DFT results

RbAuScTe3 in P21/m by r2SCAN+rVV10 -> shortest Au–Te bond length 2.72 Å, shortest Sc–Te bond length 2.91 Å, shortest Rb–Te bond length 3.60 Å
Ca3MgIr3 in Cmcm, 193Ir nuclear gamma resonance (NGR) spectrum by r2SCAN -> mean isomer shift δ with respect to metallic iridium 1.94 mm/s